{"compound": "Tl₃ICl₂", "space_group": "Immm, No. 71", "method": "r2SCAN meta-GGA", "r2SCAN gap without the coupling [eV]": 2.21}
{"compound": "GePS", "space_group": "Pnna", "method": "r2SCAN meta-GGA", "r2SCAN gap without the coupling [eV]": 1.95}
{"compound": "CeAgVO₅", "space_group": "C2/c, No. 15", "method": "r2SCAN meta-GGA", "r2SCAN gap without the coupling [eV]": 1.72}
{"compound": "KIn3Cl6", "space_group": "P21/c", "method": "r2SCAN meta-GGA", "r2SCAN gap without the coupling [eV]": 2.98}